Calculated properties

CaPdCuGa$_{2}$ (I-4m2, No. 119), under 2.5 GPa pressure / vdW-DF3-opt1 / DOS within ~0.2 eV of E$_{F}$: 0.485 states/eV per atom
MgY2Ni4Si3 (P-4m2) / HSE12 / DOS within ~0.2 eV of E$_{F}$: 0.319 states/eV per atom
B2 rhodium aluminide, (001) biaxial strain, ε = +1.5% / DFT (r2SCAN) / DOS within ~0.2 eV of E$_{F}$: 0.323 states/eV per atom / average electron speed at the Fermi level: 5.117 10⁵ m/s / energy relative to the unstrained structure: 6.811 meV atom⁻¹ / ⟨σ$_{∥}$⟩ (tension positive): 5.654 GPa
Pd$_{3}$SeS$_{5}$ (R3, No. 146), in the unit cell of Pt$_{3}$SeS$_{5}$ / WC / DOS within ~0.2 eV of E$_{F}$: 0.289 states/eV per atom